{"formula": "non-crystalline HfO2 with 6.7 surface OH groups per square nanometer", "case": "reaction HfCl4 → HfCl3* + Cl* at a full inhibitor layer of methanethiol (bound by MeSH + OH* → CH3S* + H2O; 3.3 per nm²), slab cell with a surface area of 1.19 nm²", "xc": "HSE06-D3(BJ)//r²SCAN+rVV10", "remark": "not checked against measurements; one patch of a glass that a learned potential made", "energy of the adsorbed products relative to the separated reactants [eV]": -1.80}